Calculated properties

a mean-field microkinetic model on r²SCAN+rVV10//rev-vdW-DF2 (worse than guessing on published processes) run on thermal ALD of Rh on Rh(111) from RhH(PF3)4, then HI, then H2, doses: 10 Pa for 2 s then 100 Pa for 10 s then 100 Pa for 10 s, with 5 s purges (remark: this model missed its lab check; the slab's lower magnetic state isn't used; no growth of Rh, with solid Rh2P favoured; that may be false, as this functional puts deposition too far uphill; the precursor alone deposits more if its residues can form a compound; a gap in growth may be false, as a full layer can jam in the model) finished: net GPC (Rh, 400 °C) = 0.00 atoms/nm²